the magnesium hafnate (10-11) surface (R-3, #148) (4.4 Å thin film) was studied in r²SCAN, where its surface energy equals 0.97 J/m².

the ordered Ba0.5Sr0.5 (10-10) surface (P-3m1, #164) (3.7 Å thin film) was studied in r²SCAN+SOC, where its surface energy equals 0.38 J/m².

the yttrium selenide fluoride (11-20) surface (P63/mmc, #194) (5.9 Å thin film) was studied in rev-vdW-DF2 (remark: doubtful: it includes the strain energy of another functional's geometry), where its surface energy equals 1.02 J/m².

the MnCo2 (001) surface (Cmcm, #63) (9.7 Å thin film) was studied in LDA (remark: doubtful: it includes the strain energy of another functional's geometry), where its surface energy equals 3.44 J/m².